DFT results

Compound  Symmetry  Case  Method  Remark  Electron work function [eV]
Ir<sub>5</sub>CoAl<sub>4</sub> (1 1 0) surface  #123  4.2 Å film  DFT (r2SCAN)  doubtful  5.03
La<sub>3</sub>Pd  -  (100)-cut slab, about 7 Å thick  HSE12s  -  2.89
Hf<sub>2</sub>Rh<sub>6</sub>C (1 1 1) surface  #225  18.3 Å film  HSE12  -  5.13
La<sub>3</sub>Al<sub>2</sub>Sn<sub>2</sub> (1 0 0) surface  #71  8.8 Å film  hybrid DFT (HSE06)  -  3.55
Pt5Cu  Cmmm  (010) surface, 17.4 Å film  BEEF-vdW  -  5.82
YCu2Si2  -  (100) film, about 8 Å thick, with Au for the outermost Cu  OFR2  -  4.33
TaNb<sub>8</sub>  -  (100)-cut slab, about 10 Å thick, with V for the outermost Nb  DFT (r2SCAN)  -  3.52
BaIrO<sub>5</sub> (0 1 0) surface  #2  11.6 Å film  r2SCAN+D3(BJ)  -  5.14